TaZr₂Si₃C₆ (space group No. 156); PBEsol; formation energy from the elements -0.04 eV/atom
Y₃Si₆N₁₁ (space group No. 100); PBE; formation energy from the elements -1.36 eV/atom